r2SCAN+rVV10 run on a shorted capacitor of polar (Pca21) Hf0.5Zr0.5O2 (111) between Pt(111) electrodes, 6 cation planes thick, ordered alloy, fcc Pt strained to fit the film, abrupt single-domain model, polarization counted from cubic fluorite, with 1/2 O removed and 1/2 N added for each outermost cation at its top interface, polarized away from the top interface, at the interface that the polarization points toward (remark: not checked against measurements) finished: 2D density of O(film)···Pt(electrode) close contacts = 6.6 per nm², shortest contact distance between film O and electrode Pt atoms = 2.06 Å, mean interfacial bond length between film O and electrode Pt = 2.13 Å, 2D density of Hf(film)···Pt(electrode) close contacts = 13.3 per nm², shortest contact distance between film Hf and electrode Pt atoms = 2.80 Å, mean interfacial bond length between film Hf and electrode Pt = 3.24 Å